Compound & Symmetry & Case & Theory & Electron affinity [eV] \\
\hline
ordered Ga₀.₅Al₀.₅P₀.₅Sb₀.₅ & R3m, #160 & (112̄0) slab, 8.3 Å film & DFT (LDA) & 4.1 \\